Simulation summary

r2SCAN predicts that NdTeF (space group Cmme) has a largest local spin magnetic moment μ_spin of 2.803 Bohr magnetons.
HISS gives CuGeF6 (space group P-1) a largest local spin magnetic moment μ_spin of 0.887 Bohr magnetons.
HSE06 gives VMoF6 (space group #148) (+0.75% uniaxial strain along [11-20]) a largest local spin magnetic moment μ_spin of 2.002 Bohr magnetons, an elastic strain energy of 0.084 meV atom⁻¹ and a uniaxial stress σ (positive in tension) of 0.287 GPa.
B3LYP gives CsFeF6 (space group R-3m) (on the lattice of FrFeF6) a largest local spin magnetic moment μ_spin of 2.543 Bohr magnetons.
PBEsol+SOC gives NiCN2 (space group #166) a largest local spin magnetic moment μ_spin of 1.232 Bohr magnetons and a largest absolute orbital contribution to an atom's magnetic moment of 0.126 Bohr magnetons.
LDA+U predicts that ordered MgMnS1.5Se0.5 (space group #160) (remark: not the ground state) has a largest local spin magnetic moment μ_spin of 4.523 Bohr magnetons.
PBEsol+SOC gives FrFeF6 (space group R-3m) a largest local spin magnetic moment μ_spin of 2.284 Bohr magnetons and a largest absolute orbital contribution to an atom's magnetic moment of 0.007 Bohr magnetons.
HSE06 gives Ca4Pt2FeNiN2 (space group #139) (+1.6% biaxial strain in the (001) plane) (remark: doubtful) a largest local spin magnetic moment μ_spin of 2.744 Bohr magnetons.
r2SCAN predicts that VPtO4 (space group #109) (remark: not the ground state) has a largest local spin magnetic moment μ_spin of 0.872 Bohr magnetons.
MS0 predicts that Rb2LiMoF6 (space group #225) has a largest local spin magnetic moment μ_spin of 2.564 Bohr magnetons.
HISS predicts that SrCuO6I (space group #149) (+1.5% uniaxial strain along [1-100], other dimensions held) has a largest local spin magnetic moment μ_spin of 1.147 Bohr magnetons, an elastic strain energy of 2.144 meV atom⁻¹ and a uniaxial stress σ (positive in tension) of 3.372 GPa.
HSE12s gives Sr2MnTeO6 (space group #225) (remark: not the ground state) a largest local spin magnetic moment μ_spin of 4.424 Bohr magnetons, a Voigt-Reuss-Hill Poisson ratio ν_VRH of 0.269, a polycrystalline P-wave velocity of 6.457 km s⁻¹, a S-wave velocity of the polycrystalline material of 3.628 km s⁻¹ and a Debye temperature from elastic wave velocities of 513.2 K.
HSE06 predicts that Pb2NiF6 (space group P-3) (on the lattice of Sn2NiF6) has a largest local spin magnetic moment μ_spin of 1.802 Bohr magnetons.
PBEsol+U gives MgVO3 (space group #63) (-2% uniaxial strain along [001]) a largest local spin magnetic moment μ_spin of 1.036 Bohr magnetons.
rev-vdW-DF2 predicts that BaSr2NiO4 (space group C2/c) (at 7.5 GPa) has a largest local spin magnetic moment μ_spin of 1.238 Bohr magnetons.
HSE06 predicts that Na3MnH6 (space group #148) has a largest local spin magnetic moment μ_spin of 1.734 Bohr magnetons.